Simulation summary

- Pb6SeS5 (P-62m): r²SCAN0 average volume per atom 27 Å³/atom
- BiInCs2I6 (R-3, no. 148): hybrid DFT (HSE06) calculated smallest direct gap 1.327 eV
- NiCo2Fe2 (I4mm, no. 107), (110) surface, t_film = 6.9 Å: DFT (r2SCAN) average nearest-neighbour interatomic distance 2.430 angstrom, z_max − z_min of the slab's atomic positions 5.262 angstrom, smallest interatomic separation 2.390 angstrom
- CuCaP2 (Cmcm, no. 63): TM density of states within about 0.2 eV of the Fermi energy 0.260 states/eV per atom
- NpNa4O5 (I4/m, no. 87): DFT (r2SCAN) (remark: doubtful) bulk modulus 56 GPa
- SnHf2S6 (P-31m, no. 162), atomically thin sheet, 2-layer-thick film: HSE06+D3 conduction band minimum below the vacuum level 5.6 eV
- Ga2Ca3Ge2 (Immm, no. 71), (010) surface, t_film = 8.9 Å: DFT (LDA) work function 3.4 eV
- ScHfRuCo (P4mm), (110) surface, 4.5 Å film: DFT-PBEsol work function 4.0 eV
- ZnCrAlS4 (Imma), Pb substituting for Al, 1 in 4: DFT-PBEsol net spin magnetisation per cell 11 μB, highest spin magnetic moment among all atomic sites 2.609 μB
- SnVS4 (Pmn2_1, no. 31), atomically thin sheet, number of layers: 1: r²SCAN+rVV10 (remark: doubtful) conduction band minimum below the vacuum level 6.2 eV
- AlMgNO (Pca2_1, no. 29), Cu_Mg defect, 1/8 substitution: hybrid DFT (HSE06) lattice parameter a 5.516 angstrom, b lattice parameter 6.359 angstrom, c lattice constant 5.054 angstrom, ⟨d_NN⟩ (dopant site, 4-fold coordination) 2.025 angstrom, relative change in volume per atom -0.073 %
- PdZrSc2 (P4/mmm, no. 123), neutral Sc_Zr defect, 32-atom cell, chemical potentials of the pure elements: PET-OMAD-S (machine-learned potential) E_f 0.1 eV